When Ag2TeI6 (R-3, No. 148) is calculated with r²SCAN+D3(BJ), the crystal density is 5.707 g cm⁻³, the mean nearest-neighbor separation is 2.978 Å, the length of lattice vector a is 7.404 Å, the unit-cell parameter c is 20.32 Å and the average distance from the I site to its 3 nearest neighbors is 3.018 Å. We ran r2SCAN on La2Bi (I4/mmm) and found that its crystal density is 7.836 g cm⁻³, its mean nearest-neighbor separation is 3.374 Å, its length of lattice vector a is 4.708 Å, its unit-cell parameter c is 18.62 Å and its mean radius of the first coordination shell around the lanthanum site is 3.665 Å. When ScNbSe4 (P2/c, No. 13) is calculated with r2SCAN, the crystal density is 5.176 g cm⁻³, the mean nearest-neighbor separation is 2.589 Å, the length of lattice vector a is 5.914 Å, the unit-cell parameter b is 7.568 Å, the unit-cell parameter c is 6.507 Å and the β (conventional cell) is 91.31 °. We ran PBEsol on InGa3Al4As8 (R3m, No. 160) and found that its crystal density is 4.573 g cm⁻³, its mean nearest-neighbor separation is 2.461 Å, its length of lattice vector a is 4.045 Å, its unit-cell parameter c is 79.31 Å and its average distance from the As site to its 4 nearest neighbors is 2.478 Å. We ran r2SCAN on Ga2GeS (R-3m) and found that its crystal density is 5.539 g cm⁻³, its mean nearest-neighbor separation is 2.633 Å, its length of lattice vector a is 3.611 Å, its unit-cell parameter c is 19.44 Å and its average distance from the Ga site to its 6 nearest neighbors is 2.640 Å. We ran r2SCAN on Al5P3Sb2 (I-4m2, No. 119) and found that its crystal density is 3.289 g cm⁻³, its mean nearest-neighbor separation is 2.474 Å, its length of lattice vector a is 4.074 Å, its unit-cell parameter c is 28.67 Å and its average distance from the Al site to its 4 nearest neighbors is 2.494 Å. We ran r2SCAN on CuHg2AlS4 (I-42m, No. 121) and found that its crystal density is 5.878 g cm⁻³, its mean nearest-neighbor separation is 2.354 Å, its length of lattice vector a is 5.537 Å, its unit-cell parameter c is 11.43 Å and its average distance from the S site to its 4 nearest neighbors is 2.430 Å. When PbGe4S2Se3 (R3m, No. 160) is calculated with PBEsol, the crystal density is 6.026 g cm⁻³, the mean nearest-neighbor separation is 2.689 Å, the length of lattice vector a is 3.925 Å, the unit-cell parameter c is 49.49 Å and the average distance from the Pb site to its 3 nearest neighbors is 2.801 Å. We ran r2SCAN on In8P7As (P3m1, No. 156) and found that its crystal density is 4.815 g cm⁻³, its mean nearest-neighbor separation is 2.564 Å, its length of lattice vector a is 4.186 Å, its unit-cell parameter c is 27.50 Å and its average distance from the In site to its 4 nearest neighbors is 2.569 Å. We ran r2SCAN on GeTl2Se2O8 (R-3m) and found that its crystal density is 6.214 g cm⁻³, its mean nearest-neighbor separation is 1.841 Å, its length of lattice vector a is 5.636 Å and its average distance from the Ge site to its 6 nearest neighbors is 2.449 Å. When KRbLi2I4 (Amm2, No. 38) is calculated with r2SCAN, the crystal density is 3.438 g cm⁻³, the mean nearest-neighbor separation is 2.981 Å, the length of lattice vector a is 8.353 Å, the unit-cell parameter b is 4.687 Å, the unit-cell parameter c is 15.94 Å and the average distance between Rb and its 6 nearest neighbours is 3.697 Å. When ScSbV2O8 (P2, No. 3) is calculated with HSE06, the crystal density is 2.718 g cm⁻³, the mean nearest-neighbor separation is 1.738 Å, the length of lattice vector a is 5.560 Å, the unit-cell parameter b is 6.713 Å, the unit-cell parameter c is 6.497 Å and the β (conventional cell) is 92.36 °. We ran r2SCAN on BaCaCu2P2 (P-3m1, No. 164) and found that its crystal density is 4.904 g cm⁻³, its mean nearest-neighbor separation is 2.637 Å, its length of lattice vector a is 4.096 Å, its unit-cell parameter c is 8.538 Å and its average distance from the Ca site to its 12 nearest neighbors is 3.045 Å. When MgSnSe2 (P-3m1, No. 164) is calculated with PBEsol, the crystal density is 5.238 g cm⁻³, the mean nearest-neighbor separation is 2.824 Å, the length of lattice vector a is 4.007 Å, the unit-cell parameter c is 6.863 Å and the average distance from the Sn site to its 6 nearest neighbors is 3.007 Å. When CoPdSi (F-43m) is calculated with r2SCAN, the crystal density is 7.915 g cm⁻³, the mean nearest-neighbor separation is 2.362 Å, the length of lattice vector a is 5.455 Å and the average distance from the Co site to its 4 nearest neighbors is 2.362 Å. When AgAlCOCl4 (P-1, No. 2) is calculated with r²SCAN+D3(BJ), the crystal density is 2.632 g cm⁻³, the mean nearest-neighbor separation is 1.879 Å, the length of lattice vector a is 6.955 Å, the unit-cell parameter b is 7.039 Å, the unit-cell parameter c is 8.500 Å and the average Ag nearest-neighbor distance is 2.072 Å. When Mo2NiSi2 (P4/mbm) is calculated with r2SCAN, the crystal density is 7.694 g cm⁻³, the mean nearest-neighbor separation is 2.367 Å, the length of lattice vector a is 5.956 Å, the unit-cell parameter c is 3.733 Å and the average distance from the Mo site to its 15 nearest neighbors is 2.826 Å. When LiFe2IO6 (R3, No. 146) is calculated with HSE06, the crystal density is 4.930 g cm⁻³, the mean nearest-neighbor separation is 1.933 Å, the length of lattice vector a is 5.359 Å, the unit-cell parameter c is 13.87 Å and the average distance from the Fe site to its 6 nearest neighbors is 2.049 Å. When Ag2SnSb2 (R-3m, No. 166) is calculated with r2SCAN, the crystal density is 7.800 g cm⁻³, the mean nearest-neighbor separation is 2.874 Å, the length of lattice vector a is 4.206 Å, the unit-cell parameter c is 24.09 Å and the average distance from the Ag site to its 6 nearest neighbors is 2.878 Å. When Mo2WMn6Pt3 (C2/m, No. 12) is calculated with PBEsol, the crystal density is 13.86 g cm⁻³, the mean nearest-neighbor separation is 2.605 Å, the length of lattice vector a is 8.945 Å, the unit-cell parameter b is 5.367 Å, the unit-cell parameter c is 6.451 Å and the β (conventional cell) is 93.17 °. We ran r2SCAN on In2Ga2SbAs3 (P4mm) and found that its crystal density is 6.466 g cm⁻³, its mean nearest-neighbor separation is 2.681 Å, its length of lattice vector a is 5.553 Å, its unit-cell parameter c is 5.959 Å, its average distance between Sb and its 5 nearest neighbours is 2.784 Å and its average distance between As and its 5 nearest neighbours is 2.776 Å. We ran HSE06 on BaSrPb2O6 (Imm2, No. 44) and found that its crystal density is 8.086 g cm⁻³, its mean nearest-neighbor separation is 2.239 Å, its length of lattice vector a is 5.977 Å, its unit-cell parameter b is 8.408 Å, its unit-cell parameter c is 6.010 Å and its average distance from the Pb site to its 6 nearest neighbors is 2.160 Å. When In4PAs2Sb (P-4m2, No. 115) is calculated with r2SCAN, the crystal density is 5.389 g cm⁻³, the mean nearest-neighbor separation is 2.649 Å, the length of lattice vector a is 4.365 Å, the unit-cell parameter c is 12.32 Å and the average distance from the In site to its 4 nearest neighbors is 2.673 Å. We ran r2SCAN on Mg4Bi2AsPO12 (Amm2, No. 38) and found that its crystal density is 5.324 g cm⁻³, its mean nearest-neighbor separation is 1.823 Å, its length of lattice vector a is 5.343 Å, its unit-cell parameter b is 7.854 Å, its unit-cell parameter c is 12.09 Å and its average distance between P and its 4 nearest neighbours is 1.544 Å. We ran r2SCAN on RhAsS (P213) and found that its crystal density is 7.115 g cm⁻³, its mean nearest-neighbor separation is 2.337 Å, its length of lattice vector a is 5.808 Å and its average distance from the S site to its 4 nearest neighbors is 2.388 Å. Experimentally, RhAsS (pyrite type, Pa-3) has a density of 7.22 g/cm³ (298 K, X-ray density). When Mg8Ir2MnCu (P422, No. 89) is calculated with r2SCAN (remark: not the ground state), the crystal density is 5.193 g cm⁻³, the mean nearest-neighbor separation is 2.672 Å, the length of lattice vector a is 6.471 Å, the unit-cell parameter c is 5.325 Å, the average distance between Cu and its 10 nearest neighbours is 2.674 Å and the average distance between Mn and its 10 nearest neighbours is 2.773 Å. We ran r2SCAN on ZrPdGe (P-6m2, No. 187) and found that its crystal density is 8.708 g cm⁻³, its mean nearest-neighbor separation is 2.669 Å, its length of lattice vector a is 4.365 Å, its unit-cell parameter c is 3.123 Å and its average distance from the Zr site to its 14 nearest neighbors is 2.987 Å. When Hf5Cu (P4/mmm, No. 123) is calculated with r2SCAN, the crystal density is 12.93 g cm⁻³, the mean nearest-neighbor separation is 2.973 Å, the length of lattice vector a is 3.154 Å, the unit-cell parameter c is 12.34 Å and the average distance from the Cu site to its 12 nearest neighbors is 2.932 Å. We ran r2SCAN on Na4Be4AsP3 (Imm2, No. 44) and found that its crystal density is 2.345 g cm⁻³, its mean nearest-neighbor separation is 2.437 Å, its length of lattice vector a is 3.712 Å, its unit-cell parameter b is 17.55 Å, its unit-cell parameter c is 6.430 Å and its average distance between P and its 3 nearest neighbours is 2.133 Å. When Pt8PdAu3 (C2/m, No. 12) is calculated with PBEsol, the crystal density is 20.21 g cm⁻³, the mean nearest-neighbor separation is 2.764 Å, the length of lattice vector a is 7.852 Å, the unit-cell parameter b is 7.835 Å, the unit-cell parameter c is 6.343 Å and the β (conventional cell) is 108.1 °. When Rb3AuCl2 (Immm, No. 71) is calculated with HSE06, the crystal density is 3.663 g cm⁻³, the mean nearest-neighbor separation is 3.336 Å, the length of lattice vector a is 4.785 Å, the unit-cell parameter b is 6.832 Å, the unit-cell parameter c is 14.54 Å and the average distance from the Cl site to its 6 nearest neighbors is 3.372 Å. We ran HSE06 on Au3As (Pm-3m) and found that its crystal density is 9.336 g cm⁻³, its mean nearest-neighbor separation is 2.455 Å, its length of lattice vector a is 4.911 Å and its average distance from the Au site to its 2 nearest neighbors is 2.455 Å.